Computed values

Calculations on rhombohedral La2(CN2)3 (R-3c) with r2SCAN shifted to the HSE06 gap yield an energy at which direct absorption first reaches 1 per micrometre of 5.07 eV, a calculated energy difference ΔE (absorption onset minus band gap) of 0.12 eV, an energy at which direct absorption first reaches 10 per micrometre of 5.17 eV, a direct-transition absorption coefficient α(589 nm) of 0.00 per μm and a photovoltaic efficiency limit of a 0.5 μm film from direct optical transitions of 0.0 %.
Calculations on trigonal C4H8F4MoN2O4Zn (P3121) with r2SCAN+rVV10 shifted to the HSE06 gap yield an energy at which direct absorption first reaches 1 per micrometre of 4.74 eV, a calculated energy difference ΔE (absorption onset minus band gap) of 0.38 eV, an energy at which direct absorption first reaches 10 per micrometre of 5.44 eV, a direct-transition absorption coefficient α(589 nm) of 0.00 per μm and a photovoltaic efficiency limit of a 0.5 μm film from direct optical transitions of 0.0 %.
With r2SCAN shifted to the HSE06 gap, we obtain for monoclinic K3YIn2O6 (C2/m) an energy at which direct absorption first reaches 1 per micrometre of 4.36 eV, a calculated energy difference ΔE (absorption onset minus band gap) of 0.29 eV, an energy at which direct absorption first reaches 10 per micrometre of 4.97 eV, a direct-transition absorption coefficient α(589 nm) of 0.00 per μm and a photovoltaic efficiency limit of a 0.5 μm film from direct optical transitions of 0.0 %.
With r2SCAN+rVV10 shifted to the HSE06 gap, we obtain for tetragonal C12H28BrN (I-4) an energy at which direct absorption first reaches 1 per micrometre of 5.63 eV, a calculated energy difference ΔE (absorption onset minus band gap) of 0.10 eV, an energy at which direct absorption first reaches 10 per micrometre of 6.62 eV, a direct-transition absorption coefficient α(589 nm) of 0.00 per μm and a photovoltaic efficiency limit of a 0.5 μm film from direct optical transitions of 0.0 %.
With r2SCAN+rVV10 shifted to the HSE06 gap, we obtain for monoclinic Li3VO4·8H2O (Pc) an energy at which direct absorption first reaches 1 per micrometre of 5.72 eV, a calculated energy difference ΔE (absorption onset minus band gap) of 0.01 eV, an energy at which direct absorption first reaches 10 per micrometre of 5.80 eV, a direct-transition absorption coefficient α(589 nm) of 0.00 per μm and a photovoltaic efficiency limit of a 0.5 μm film from direct optical transitions of 0.0 %.
With r2SCAN shifted to the HSE06 gap + SOC, we obtain for monoclinic RbPb2YCl8 (P2/m) an energy at which direct absorption first reaches 1 per micrometre of 4.19 eV, a calculated energy difference ΔE (absorption onset minus band gap) of 0.38 eV, an energy at which direct absorption first reaches 10 per micrometre of 4.41 eV, a direct-transition absorption coefficient α(589 nm) of 0.00 per μm and a photovoltaic efficiency limit of a 0.5 μm film from direct optical transitions of 0.0 %.
Calculations on monoclinic BaAgB3S6 (Cc) with r2SCAN shifted to the HSE06 gap yield an energy at which direct absorption first reaches 1 per micrometre of 3.43 eV, a calculated energy difference ΔE (absorption onset minus band gap) of 0.10 eV, an energy at which direct absorption first reaches 10 per micrometre of 3.63 eV, a direct-transition absorption coefficient α(589 nm) of 0.00 per μm and a photovoltaic efficiency limit of a 0.5 μm film from direct optical transitions of 1.5 %.
With r2SCAN+rVV10 shifted to the HSE06 gap, we obtain for CsYCuBr5 (C2/c) an energy at which direct absorption first reaches 1 per micrometre of 3.64 eV, a calculated energy difference ΔE (absorption onset minus band gap) of 0.07 eV, an energy at which direct absorption first reaches 10 per micrometre of 4.07 eV, a direct-transition absorption coefficient α(589 nm) of 0.00 per μm and a photovoltaic efficiency limit of a 0.5 μm film from direct optical transitions of 0.8 %.